Computed values

formula, system, method, remark, Ga 1s BE shift (initial state only) vs. mean Ga BE of the defect-free film [eV], initial-state Ga 1s core-level binding energy shift relative to the same atom in the defect-free structure [eV]
amorphous InGaZnO4 generated with a cooling rate of 270 K/ps, "Ga atom (bonded to 5 O; 3.80 Å from the defect) at an O vacancy holding one H (charge +1; as H on metal; the missing O was bonded to 1 In and 2 Zn; nearest metals Zn at 1.8 Å, In at 2.2 Å, Zn at 2.3 Å, In at 2.8 Å and Ga at 3.1 Å)", r2SCAN, "not checked against measurements; a learned potential made the glass; includes a lasting rearrangement of the glass; without the cell's charged background, about 0.2 eV higher per unit of positive charge; with the core hole its sign may differ", -0.22, -0.11